4H-carborundum, gold incorporated on the silicon sublattice, 4H polytype, charge -2, spin 1/2, on the hexagonal site of Si, about Cs symmetry, nucleus: Au with 4 C at 2.14 to 2.17 Å, part of the defect and with the most spin; r²SCAN on HSE06 geometries (remark: transition-metal guests' couplings missed their lab check; the orbital term is left out, and may be large); isotropic hyperfine parameter a for ¹⁹⁷Au: -56.5 MHz; gold-197 anisotropic hf parameter b (A∥ = a + 2b): 19.9 MHz